First-principles data

Calculations on one impact of a neutral 25 eV H atom on fluorinated m-HfO2(-111) slab with F coverage of 18.3 nm⁻² (incident along the normal, aimed at a point 0.1 Å from the highest Hf atom, on a line that passes 0.54 Å from F 1.8 Å above the top and 0.10 Å from Hf at the top, slab at 0 K, depths below the host's highest atom, negative above it) with r2SCAN molecular dynamics (remark: one trajectory, not a mean) yield a projectile kinetic energy at 16.7 fs of 22.56 eV.

Calculations on dissociation of adsorbed SiI2CH3 into SiICH3* and I* on Si-terminated TaSi2(10-12) with rev-vdW-DF2 yield a length of the breaking Si-I bond in the transition state of 3.25 Å, a magnitude of the TS imaginary frequency with the slab atoms held fixed of 80 cm^-1, a q_Bader(ads) at the TS of -0.44 e and a zero-point energy correction to the forward activation energy of -0.01 eV.

Calculations on the La adatom on the La-terminated C15 Al2La(100) surface (unreconstructed surface, lowest-energy termination) with RPBE (remark: not checked against measurements; its lowest form is La on Al's site plus Al adatom; uses lower magnetic states in which it wasn't relaxed; this ideal face wouldn't be stable in equilibrium) yield an effective formation energy, measured from the perfectly stoichiometric bulk crystal at 300 °C of 0.40 eV.

With r²SCAN, we obtain for H_i near the SiO2/Si0.75Ge0.25(001) interface, Si0.75Ge0.25 strained to Si (3.9 Å into the Si0.75Ge0.25 from interface 2, 2 Si neighbours at charge +1, 1 Si at charge -1) (remark: one site in one model; a metastable level in HSE06; the same calculation in HSE06 missed its lab check) a trap energy ET − EV for the +1/0 transition, with respect to the Si0.75Ge0.25 valence band of 0.31 eV and a trap energy ET − EV for the 0/-1 transition, with respect to the Si0.75Ge0.25 valence band of 0.25 eV.